1. 1T-VS2 (P-3m1): r²SCAN density of states within about 0.2 eV of the Fermi energy 0.730 states/eV per atom, mean Fermi velocity ⟨vF⟩ 3.096 10⁵ m/s
2. K5AgO2Se (P4/mmm), -2% uniaxial strain along [001]: LDA electron effective mass 0.50 m_0
3. trigonal Fe₉Al₂Ge (iron aluminum germanide) (#164): MACE-MPA-0 (machine-learned potential) lowest q = 0 optical phonon frequency ν_opt (minus sign if imaginary) 110.2 cm^-1
4. orthorhombic FePt₆Pd intermetallic (#25), at the lattice parameters of FeCo₆Pd: HSE06 computed Eg 0.00 eV
5. V2WSiGe5 (P1): r²SCAN V/N 14.3 A^3/atom
6. BaCrFeP2O8 (R3): r²SCAN heat of formation -2.47 eV atom⁻¹
7. monoclinic Li₄YSc₃Te₈ (lithium yttrium scandium telluride) (#12): optB88-vdW heat of formation -1.26 eV atom⁻¹
8. monoclinic Sr₅N₂Se₂ (#12): HSE06 distance from selenium to the closest atom in its first coordination shell 3.050 angstrom, longest Se–neighbour distance in the first coordination sphere 3.240 angstrom